Simulation summary

Si-O bond breaking by HF2⁻(aq) in SiO2 modeled as a SiF3-OSiH3 cluster (4 additional explicit H₂O, etchant at 1 mol L⁻¹, associative reaction path) was studied in PBE0-D3(BJ)/SMD//B3LYP-D4 (remark: this method missed its lab check; the change with temperature is unreliable), where its log10 of the Eyring rate per bond in s⁻¹ (80 °C, 1 mol/L of etchant) equals 6.8.

the wet-etch step in which aqueous HF2⁻ breaks the Ge-O bond of the SiGe oxide model Ge(OH)3-OSiH3 (2 additional explicit H₂O, etchant at 1 mol L⁻¹, associative reaction path) was studied in ωB97M-V/C-PCM//B3LYP-D4 (remark: this method missed its lab check), where its Gibbs energy of the reactant complex relative to the separated reactants (25 °C) equals 0.0 kJ/mol, its Gibbs energy of the first transition state relative to the separated reactants (Ge-F forms, 25 °C) equals 15.6 kJ/mol, its Gibbs energy of the intermediate relative to the separated reactants (adduct, 25 °C) equals -2.6 kJ/mol, its Gibbs energy of the second transition state relative to the separated reactants (Ge-O breaks and H transfer, 25 °C) equals 31.5 kJ/mol and its Gibbs energy of the product complex relative to the separated reactants (25 °C) equals -12.6 kJ/mol.

Hf-doped GaN (P63mc, 2.78% of Ga sites substituted, 1.2×10²¹ cm⁻³) (periodic neutral impurities, r2SCAN lattice of the undoped host, spin-orbit coupling neglected) was studied in LAK on r²SCAN geometries (remark: the same calculation in HSE06 missed its lab check), where its calculated change in the band gap (undoped host with as many electrons in jellium) equals -0.022 eV, its rise of the absorption edge (undoped host with as many electrons in jellium) equals 1.471 eV, its optical effective mass (undoped host with as many electrons in jellium) equals 0.459 m_e and its unscreened plasma energy (undoped host with as many electrons in jellium) equals 1.91 eV.

COOH adsorbed on Mo(110) precovered with 2.9 (CH3)3CN per nm² (1.75 nm² cell) was studied in rev-vdW-DF2, where its net Bader charge on the adsorbate equals -1.12 e, its work function change on adsorption equals 0.00 eV and its highest harmonic wavenumber of the adsorbate equals 3447 cm-1.

An In atom (bonded to 5 O; to 4 O without the defect; 2.66 Å from the defect) at interstitial H (charge -1; as a hydroxyl; nearest metals Zn at 2.5 Å, In at 2.7 Å, In at 2.8 Å, In at 3.0 Å and Zn at 3.1 Å) in amorphous oxide with a metal composition of In:Ga:Zn = 2:1:2 was studied in HSE06 on r²SCAN geometries (remark: such values missed their lab check, which had only other elements; a learned potential made the glass; metals trap two of the electrons, and in HSE06 such forms are almost never as stable as charge +1; includes a lasting rearrangement of the glass), where its quadrupole coupling C_Q of ¹¹⁵In equals 220 MHz.

Within PBEsol on r²SCAN geometries, Fe on Ti's site in TiTaN2 (space group I41/amd) (an ordered alloy) (remark: not checked against measurements) is found to have a solution energy (against bulk Fe and bulk Ti) of 3.81 eV.

the aqueous cleavage of the Si-O bond of Si(OH)3-OH by water (helped by ethylenediamine) (3 additional explicit H₂O, etchant at 1 mol L⁻¹, associative reaction path) was studied in PBE0-D3(BJ)/SMD//B3LYP-D4 (remark: this method missed its lab check), where its Gibbs energy of the reactant complex relative to the separated reactants (25 °C) equals -5.5 kJ/mol, its Gibbs energy of the first transition state relative to the separated reactants (Si-O forms and H transfer, 25 °C) equals 49.3 kJ/mol, its Gibbs energy of the intermediate relative to the separated reactants (adduct, 25 °C) equals 32.3 kJ/mol, its Gibbs energy of the second transition state relative to the separated reactants (Si-O breaks and 2 H transfers, 25 °C) equals 50.4 kJ/mol and its Gibbs energy of the product complex relative to the separated reactants (25 °C) equals -7.3 kJ/mol.

Within hybrid DFT (HSE06), interstitial O near the interface of orthorhombic Hf0.5Zr0.5O2(100) on amorphous SiO2 (0.4 Å into the orthorhombic Hf0.5Zr0.5O2 from interface 2, bonded to 1 Hf + 1 Si + 1 Zr at charge +2, bonded to 1 Hf + 1 Si + 1 Zr at charge -2, Fermi level at the VBM of orthorhombic Hf0.5Zr0.5O2, against O2 molecules) (remark: one site in one model; its rebonding leaves an atom further out short of a bond; the defect moves or rebonds away from this site; its depth differs with its charge; not checked against measurements) is found to have a formation energy (charge +2) of -2.13 eV.

Within r²SCAN ΔSCF on r²SCAN+rVV10 geometries, a C atom (bonded to 3 H and C; one of 2 alike) of intact adsorbed acetylacetone (enol) on clean hexagonal La2O3(0001) (coverage 0.83 × 10¹⁴ cm⁻²) (remark: not checked against measurements; at best metastable, as a reacted form is lower) is found to have an initial-state part of the C 1s shift (relative to C bonded to 3 H and C in gaseous Hacac, a mean over 2 such atoms) of -0.42 eV.

An In atom (with a share of the trapped electrons; neighbours O at 2.10, 2.10, 2.21, 2.32 and 2.33 Å; nearest metal In at 2.89 Å; 2.29 Å from the defect) at an O vacancy (charge 0; the missing O was bonded to 3 In and 1 Zn; nearest metals In at 1.8 Å, Zn at 2.1 Å, In at 2.3 Å, In at 2.3 Å and Ga at 3.3 Å) in amorphous oxide with a metal composition of In:Ga:Zn = 2:1:1 was studied in DFT (r2SCAN) (remark: not checked against measurements; a learned potential made the glass; with the core hole its sign may differ), where its initial-state In 1s binding-energy shift (relative to its element's mean in the defect-free film) equals 0.20 eV and its initial-state In 1s binding-energy shift (relative to the same atom without the defect) equals 0.57 eV.

Within DFT (r2SCAN), an In atom (bonded to 5 O; to 6 O without the defect; 3.47 Å from the defect) at an O vacancy (charge +2; the missing O was bonded to 4 In; nearest metals In at 2.3 Å, In at 2.7 Å, In at 2.7 Å, In at 2.9 Å and In at 3.5 Å) in amorphous In-Zn oxide (In:Zn = 5:1) (remark: such values missed their lab check, which had only other elements; a learned potential made the glass; includes a lasting rearrangement of the glass; the sign means little, as η is near 1) is found to have a quadrupole coupling C_Q of ¹¹⁵In of 260 MHz and a field-gradient asymmetry η of 0.96.

The (B_Ge + S_Ge) complex in germanium (Ge) (at the measured lattice, charge 0, spin 1/2, about Cs symmetry, nucleus: S with 1 B at 2.01 Å and 2 Ge at 2.46 Å, part of the defect, 2.96 Å from the atom with the most spin) was studied in hybrid DFT (HSE06) (remark: the isotropic part lacks core polarization), where its isotropic ³³S hyperfine coupling a equals 107 MHz and its axial ³³S hyperfine coupling b (A∥ = a + 2b) equals 9.34 MHz.

The reaction Zr* + 4 F* + 4 iPrOH(g) → Zr vacancy + Zr(OiPr)4(g) + 4 HF(g) at a top Zr atom (originally bonded to 6 F; already out on the surface, 6.4 Å from its lattice site) on fluorinated monoclinic ZrO2(-111), with 18.0 F per nm² (in a rebuilt form of the surface, 1.33 nm² cell) was studied in ωB97M-V//r²SCAN+rVV10 (remark: r2SCAN+rVV10 missed its lab check on which materials etch; the surface has many rebuilt forms, and lower ones may exist; the surface is metastable, as it has a lower form), where its overall reaction energy per atom removed equals 4.24 eV.

Within harmonic transition-state theory on r²SCAN+rVV10//rev-vdW-DF2, the reaction RuCp2* → Ru(cyclo[CCHCHCHCH])(Cp)* + H* on Ru(0001) precovered with 7.5 CO per nm² (supercell area of 1.59 nm²) (remark: the same calculation in rev-vdW-DF2 missed its lab check on clean surfaces' barriers; may be too fast, as any rise to the separated fragments isn't counted) is found to have a log10 of the forward rate constant in s⁻¹ (200 °C) of 9.5, a log10 of the forward rate constant in s⁻¹ (300 °C) of 10.2 and a log10 of the forward rate constant in s⁻¹ (400 °C) of 10.6.

the gas-phase formation of TiBrF3 and HF from TiF4 and HBr by protonolysis was studied in transition-state theory with Eckart tunneling on ωB97M-V//ωB97X-D3(BJ) (remark: this method missed its lab check on rates), where its log10 of the reaction probability per collision (100 °C, high-pressure limit) equals -11.1, its log10 of the reaction probability per collision (200 °C, high-pressure limit) equals -9.4, its log10 of the reaction probability per collision (300 °C, high-pressure limit) equals -8.4 and its log10 of the reaction probability per collision (400 °C, high-pressure limit) equals -7.6.

a 6-layer stack of WSe2 in AbA BcB CaC BcB AbA BcB stacking (sites lettered from the bottom, anions in capitals) was studied in HSE06 on r²SCAN+rVV10 geometries (remark: not checked against measurements), where its calculated band gap equals 1.61 eV.

the first transition state in the aqueous cleavage of the Si-O bond of Si(CH2OH)(OH)2-OSiH3 (a cluster model of a low-k film or a silane's monolayer) by acid hydrolysis with H3O⁺ (3 further explicit waters, etchant at 1 mol/L, associative path; at this point: Si-O forms and 2 H transfers) was studied in ωB97M-V/SMD//B3LYP-D4, where its Si-O Wiberg bond order (bond to the leaving group) equals 0.45, its intrinsic atomic orbital charge on the central Si equals 1.78 e, its intrinsic atomic orbital charge on the leaving O equals -0.89 e and its Si-O Wiberg bond order (forming bond) equals 0.39.

Within LC-ωPBE-D3(BJ)/SMD//B3LYP-D4, the aqueous cleavage of the Sn-O bond of Sn(OH)3-OSn(OH)3 (a cluster model of SnO2) by HF2⁻ (3 further explicit waters, etchant at 1 mol/L, a path on which the metal first binds the new group) (remark: this method missed its lab check; the change with temperature is unreliable; the metal has fewer neighbors than in many solids, so may react far more easily than its film; the metal may hold too few waters; ωB97M-V's barriers on metals are below measured ones; forms with a further bridge, which can be much lower, were left out) is found to have a log10 of the Eyring rate per bond in s⁻¹ (80 °C, 1 mol/L of etchant) of 4.5.

Within hybrid DFT (HSE06), Sc on Al's site next to Y on Al's site in wurtzite AlN (space group P63mc) (in its lowest form at each charge) (remark: its two charges lie on unlike sites or axes; not checked against measurements) is found to have a transition level above the valence band top at a hydrostatic volume change of -1.5% (0/-1) of 5.397 eV, a transition level above the valence band top at a hydrostatic volume change of +1.5% (0/-1) of 5.284 eV, a transition level above the valence band top at -2% biaxial strain in the (001) plane (0/-1) of 5.453 eV, a transition level above the valence band top at +2% biaxial strain in the (001) plane (0/-1) of 5.173 eV, a transition level above the valence band top at -1% strain under uniaxial stress along [100] in the most favourable orientation (0/-1) of 5.358 eV and a transition level above the valence band top at +1% strain under uniaxial stress along [100] in the most favourable orientation (0/-1) of 5.300 eV.

Within DFT (r2SCAN), an O atom (bonded to 1 In and 2 Ga; 3.76 Å from the defect) at interstitial H (charge +1; as a hydroxyl; nearest metals Ga at 2.4 Å, Ga at 2.5 Å, Zn at 2.9 Å, In at 3.1 Å and Ga at 3.2 Å) in amorphous oxide with a metal composition of In:Ga:Zn = 1:2:1 (remark: such values missed their lab check; a learned potential made the glass) is found to have a quadrupole coupling C_Q of ¹⁷O of 5.49 MHz and a field-gradient asymmetry η of 0.47.

Within ωB97X-D3(BJ), the reactant complex of the gas-phase protolysis SiF(OH)3 + H2O → Si(OH)4 + HF (singlet) is found to have an entropy at 298 K and 1 bar relative to the separated reactants of -133.5 J/(mol K) and a total Hirshfeld charge on the first reactant's atoms of -0.05 e.

Within transition-state theory on ωB97M-V//r²SCAN+rVV10, the etch step (*O)3Si(OH) + HCl(g) + H2O(g) → (*O)3SiCl + H2O(g) + H2O(g) (HCl replacing OH, with H2O as the proton's relay) on amorphous SiO2 surface with 4.1 OH nm⁻² (initial d(Si–O) = 1.59, 1.61, 1.64, 1.65 Å at one Si site, 1.45 nm² supercell) (remark: r2SCAN+rVV10 missed its lab check on barriers; a higher saddle may lie on the way; one patch of a glass that a learned potential made; one site of one small amorphous model; the products lie above the transition state; the saddle covers only a later part of the step; the surface is metastable, as it has a lower form) is found to have a log10 of the rate constant of crossing the barrier in s⁻¹ (from the adsorbed state, 25 °C) of -7.8, a log10 of the rate constant of crossing the barrier in s⁻¹ (from the adsorbed state, 250 °C) of 0.7 and a log10 of the rate constant of crossing the barrier in s⁻¹ (from the adsorbed state, 600 °C) of 5.2.

Within rev-vdW-DF2 with HSE06 band edges, Te_Se in orthorhombic germanium monoselenide (chemical potentials referenced to the elemental phases) (remark: not checked against measurements) is found to have a formation energy with Fermi level in mid gap of 0.50 eV and a most stable charge with Fermi level in mid gap of 0.00 e.

Within HISS, Pt_In in indium(III) phosphide (InP) (μ_tot(q = +1) = 2 μB, μ_tot(q = 0) = 3 μB) (remark: the spin is unsure; from an extrapolated curve; such barriers missed their lab check, and real ones can be far lower) is found to have a classical capture barrier from the configuration-coordinate curves (hole capture at charge 0) of 0.04 eV.